At the LAK + Boltzmann transport level, CsCl-type ScAl(110) with a flat, clean surface (primitive surface cell) (remark: the same calculation in r2SCAN missed its lab check on pure metals; the bare face reconstructs in a wider cell) shows a non-specularity 1 − p of electron scattering (0 if specular) of 0.028, a ⟨Δρ·d⟩ per surface, average over current directions, thick film of 1.06 μΩ cm nm, a (ρ − ρ_bulk)·d per surface of a thick film, current parallel to [001] of 0.17 μΩ cm nm, a (ρ − ρ_bulk)·d per surface of a thick film, current parallel to [11̄0] of 1.96 μΩ cm nm, a degree of diffuse electron scattering 1 - p without relaxation (0 when purely specular) of 0.031 and a dρ/d(1/t) per surface in the thick-film limit for specularity parameter p = 0 of 38.45 μΩ cm nm. According to PBEsol ΔSCF on r²SCAN+rVV10 geometries, a Mo atom (in F5Mo; bonded to 5 F, and to O of the surface) of reacted MoF6 (split into F5MoO (with O from the slab, on Ti) and F (on Ti)) on hydroxylated anatase TiO2(001), with 4.7 terminal OH per nm² (coverage 0.78 per nm²) (remark: its lab check passed, but had no case like this; the real surface's full reconstruction is left out; its calibration, in a metal, may not carry over; other products may be lower; less sure, as electrons probably drifted into a level that the hole pulls down; functionals disagree widely; less sure for a transition metal in a compound) has a Mo 3d5/2 core-electron binding energy (CEBE) from the adsorbate-free substrate's vacuum level on a scale anchored to one measured line of 239.28 eV. At the DD-PBE0 level, interstitial H in amorphous Ga-Zn oxide (Ga:Zn = 5:1) (174-atom sample no. 2) (remark: a learned potential made the glass; the activation energy is too high, to judge by measurements) shows a long-range diffusion barrier relative to the most stable site, q = +1 of 0.98 eV. At the r²SCAN on HSE06 geometries level, Cu on Zr's site in monoclinic ZrO2 (P21/c) (charge -2, spin 1/2, about C1 symmetry, nucleus: Cu with 4 O at 1.91 to 2.10 Å, part of the defect and with the most spin) shows a N↑ − N↓ in the atom's Voronoi cell of 0.665 electrons. According to RPBE//r²SCAN+rVV10, the reaction Ru(acac)2(CO)2 → Ru(acac)(CO)2* + acac* (Ru(acac)2(CO)2 = bis(acetylacetonato)dicarbonylruthenium) on pristine Ru(0001) (simulation cell cross-section 1.57 nm²) (remark: r2SCAN+rVV10 missed its lab check on barriers; a higher saddle may lie on the way; crowded by its periodic images; the adsorbed molecule has a nearly broken bond) has an activation barrier from the adsorbed state of 0.97 eV. At the r²SCAN-D4//ωB97X-D3(BJ) level, dissociative ionization of gaseous BCl₃(AsH₃) by electron impact to give BCl₃ + AsH₃⁺ + 2 e⁻ (remark: not checked against measurements) shows a thermochemical threshold E_th(0 K) of 9.66 eV. According to optB88-vdW//rev-vdW-DF2, Pt(CH2CHCH) adsorbed on Pt(111) (remark: the same calculation in rev-vdW-DF2 missed its lab check) has a formation energy relative to Pt(s), CH₄(g) and H₂(g) of 3.14 eV. At the ωB97X-D3(BJ) level, gaseous PbBr (name: lead monobromide) shows a Hirshfeld partial charge on lead of 0.28 e, a Hirshfeld partial charge on bromine of -0.28 e, a Hirshfeld spin population on the Pb atom of 0.93 and a Hirshfeld spin population on the Br atom of 0.07. At the binary-encounter-Bethe (BEB) theory on Hartree-Fock orbitals with an ωB97M-V threshold level, gaseous BClI (name: chloroiodoboron) (remark: not checked against measurements) shows a peak value of the total electron ionisation cross-section Q_ion of 10.0 Å² and an electron energy at which the ionization cross section peaks of 60 eV. According to HSE06 + Boltzmann transport with a constant mean free path, Ni₁₃Ga₉ (C2/m) (crystal structure from r²SCAN, cell edges b, c, a in order of increasing length) (remark: not checked against measurements) has a transverse orbital magnetoresistance Δρ/ρ at Bλ = 100 T nm (averaged over three axes) of 3.2 %, a transverse orbital magnetoresistance Δρ/ρ at Bλ = 1000 T nm (averaged over three axes) of 70 %, a longitudinal orbital MR (three-axis average, field × mean free path = 100 T nm) of 1.7 % and a longitudinal orbital MR (three-axis average, field × mean free path = 1000 T nm) of 26 %. According to r²SCAN+rVV10, the band of the antisymmetric C-H stretch of CH3 bonded to Si (6 modes per cell) at the reacting site after the step O-H* + SiMe3(NMe2) → O-SiMe3* + HNMe2 on hydroxylated α-Al2O3(0001), with 15.3 bridging OH per nm² (1.4 nm² cell) (remark: not checked against measurements; the product may have lower forms) has an IR intensity per cell with the field normal to the surface of 35 km/mol. According to r²SCAN+rVV10, the reaction Si-O + NH3 → Si-NH2 + H-O of one molecule with one Si-O bond in Si₃₂P₄O₇₄ model of phosphosilicate glass with one phosphorus atom per eight silicon atoms (TS, one representative site with initial d(Si–O) = 1.61 Å and ∠Si–O–Si = 156°, attacked Si neighbors 4 O, leaving O neighbors 2 Si) (remark: the glass is a bond-switching model; the attacked bond doesn't fully break; a higher saddle may lie on the way) has a r(Si_attacked–O_leaving) of 2.50 Å, an internuclear distance r between the attacked silicon and the nitrogen of the attacking molecule of 1.79 Å, an internuclear distance r from the transferred H to the N of the attacking molecule of 1.12 Å and an O(leaving)–H(transferred) distance of 1.36 Å.